First-principles data

Crystal; Symmetry; System; Method; Remark; Result
amorphous indium-zinc oxide (5:1 In:Zn); -; "O atom (bonded to 4 In; 3.07 Å from the defect) at interstitial H (charge -1; as H on metal; nearest metals In at 1.9 Å, In at 1.9 Å, In at 3.1 Å, In at 3.3 Å and Zn at 3.4 Å)"; HSE06 on r2SCAN geometries; "such values missed their lab check; a learned potential made the glass; usually not the lowest form at this charge"; electric quadrupole coupling constant C_Q of the O-17 nucleus 2.25 MHz
clean Ir(111); -; "surface Ir atom (bonded to 9 Ir, and to Cl and Mo of the adsorbate; 0.1 Å above the adsorbate-free surface's top heavy atom) beside the adsorbed product of the step MoCl4* → MoCl3* + Cl* (earlier: MoCl5 dissociates at its bond to Cl), coverage 0.98 × 10¹⁴ cm⁻²"; RPBE ΔSCF on r2SCAN+rVV10 geometries; "its lab check passed, but had no case like this; the product may have lower forms"; "Ir 4f7/2 core-level binding energy relative to EF (calibrated against one experimental peak) 60.60 eV; ΔBE(Ir 4f7/2) vs. the substrate peak -0.21 eV"
MoSi2; I4/mmm; cleavage through a sheet of Pd on Mo sites in the (001) plane, C11b structure, 2.44 Pd per nm² or 1 per 4 primitive cells of the plane, neutral cell, cut between atomic planes 1.33 Å apart, with Si outermost on both sides; r2SCAN+rVV10 on r2SCAN geometries; "not checked against measurements; may depend on the slab's thickness"; "E_seg per Pd atom (bulk → relaxed cleavage surface, negative values weaken cohesion) -2.02 eV; relative change in relaxed cleavage energy compared with the pristine crystal -14.4 %; ideal work of separation to form two relaxed surfaces 4.69 J m⁻²"
transition state for conversion of In(CH3)3 and CH3SH into In(CH3S)(CH3)2 and CH4 by homogeneous vapor-phase protonolysis; -; on the S = 0 spin surface; ωB97X-D3(BJ); -; "magnitude of ν_imag 1275 cm^-1; total Hirshfeld charge of the reactant 1 fragment 0.02 e"
amorphous indium-gallium oxide (2:1 In:Ga); -; "O atom (bonded to 3 In and 1 Ga; 3.84 Å from the defect) at an O vacancy holding two H (charge +2; as one H on metal and a hydroxyl; the missing O was bonded to 4 In; nearest metals In at 2.1 Å, In at 2.2 Å, In at 2.5 Å, In at 2.6 Å and Ga at 3.6 Å)"; DFT-r2SCAN; "such values missed their lab check; a learned potential made the glass"; "electric quadrupole coupling constant C_Q of the O-17 nucleus 2.40 MHz; quadrupolar asymmetry 0.50"
interstitial O near the interface of HfO2/SiO2 on Si(001); -; 0.9 Å into the amorphous HfO2 from interface 2, the first interface of SiO2 with HfO2, bonded to 1 Hf + 1 O + 1 Si at charge 0, bonded to 1 Hf + 2 Si at charge -2, Fermi level at the VBM of Si, against O2 molecules; DFT-HSE06; "one site in one model; includes a wider rearrangement of the stack; the defect moves or rebonds away from this site; not converged with the cell's size; its depth differs with its charge; not checked against measurements"; defect formation energy E_f for q = -2 -1.01 eV
F-covered SiO2(0001) (α-quartz, 9.7 F/nm²); -; "etch step (*O)SiF3 + CH3F(g) → *OCH3 + SiF4(g) (CH3F breaking the last Si-O back bond; once the site has reacted with 1 HF), in-plane cell area of 1.44 nm²"; HSE06-D3(BJ)//r2SCAN+rVV10 with a CCSD(T) cluster correction; not checked against measurements; E_ads of the reactant (negative if bound) -0.21 eV
GaN(0001), with H on three in four of the top Ga atoms; -; recoil ejection of GaH from the surface, kick along the outward normal to the group GaH as a whole, which has 3 Ga-N bonds to the surface and whose Ga lies 1.55 Å below the highest atom, 1.05 nm² cell at 0 K, one trajectory after a recoil of 9.915 eV; r2SCAN molecular dynamics; -; "normal kinetic energy of GaH at 10.3 fs 8.57 eV; normal kinetic energy of GaH at 22.3 fs 5.73 eV; normal kinetic energy of GaH at 35.8 fs 3.10 eV; normal kinetic energy of GaH at 58.3 fs 0.97 eV; normal kinetic energy of GaH at 97.3 fs 0.42 eV"